Computed values

rhombohedral Ge₂Bi₂Te₅ (R3m, #160), +1.5% (0001) biaxial strain
functional: rev-vdW-DF2
remark: doubtful: the gap is so narrow that the bands may be inverted
mean electron effective mass: 0.24 m_e

HfSi3C4 (P3m1)
functional: r²SCAN
mean electron effective mass: 0.81 m_e

cubic KBr (potassium bromide) (Fm-3m, #225), at the lattice parameters of KCl
functional: optB88-vdW
mean electron effective mass: 0.37 m_e
measured: unstrained KBr (Fm-3m): electron mass 0.7 m_e (polaron mass, cyclotron resonance)

ZnCdW2O8 (P2), +0.8% uniaxial strain along [100]
functional: PBE
mean electron effective mass: 1.69 m_e

rhombohedral ordered ZnS₀.₅Te₀.₅ (R3m, #160)
functional: RPBE
mean electron effective mass: 0.11 m_e

hexagonal ordered Na₀.₅Li₀.₅S (P6₃/mmc, #194), -1.5% (0001) biaxial strain
functional: WC
mean electron effective mass: 0.36 m_e

cubic potassium bismuth titanium oxide KBiTi₂O₆ (Fm-3m, #225), under 4 GPa
functional: PBE+SOC
remark: doubtful
mean electron effective mass: 0.34 m_e

rhombohedral YAlO₃ (yttrium orthoaluminate) (R32, #155), -1% uniaxial deformation along [0001]
functional: PBE
mean electron effective mass: 0.51 m_e

tetragonal Hf₂TiSiO₈ (I-4m2, #119)
functional: r²SCAN
mean electron effective mass: 1.71 m_e

hexagonal AlBNAs (P-6m2, #187), +0.5% (0001) biaxial strain
functional: PBE+D3(BJ)
mean electron effective mass: 0.25 m_e

double perovskite Ba₂CaTeO₆
functional: PBEsol
mean electron effective mass: 0.46 m_e

w-boron nitride
functional: WC
mean electron effective mass: 0.41 m_e

monoclinic ordered MoS₁.₂₅Se₀.₇₅ (Cm, #8), -1.2% (100) biaxial strain
functional: vdW-DF2
mean electron effective mass: 0.89 m_e

monoclinic zirconia (P2₁/c, #14)
functional: PW91+U
mean electron effective mass: 1.67 m_e

trigonal TiO₂ (titanium dioxide) (P3₂21, #154), +0.8% uniaxial deformation along [1-100]
functional: GLLB-SC
mean electron effective mass: 1.42 m_e
measured: unstrained TiO2 (anatase, I41/amd): electron mass 1 m_e (single crystal)

trigonal ZrSi₃O₈ (P3, #143), under 1.5 GPa
functional: WC
mean electron effective mass: 2.43 m_e